Q: What does r2SCAN+U shifted to the HSE06 gap give for HoMnO₆Te in C2/c?
A: The static refractive index n(0) is 1.94, the high-frequency dielectric constant ε∞ is 3.75, the index of refraction at 589 nm is 1.98, the long-wavelength Δn is 0.158, the birefringence at 589 nm is 0.177 and the νd is 31.